Computed values

We ran PBEsol on Pt3Ni5Ge3Si5 (Pm) (+1% biaxial strain in the (001) plane) and found that its computed energy gap is 0.00 eV.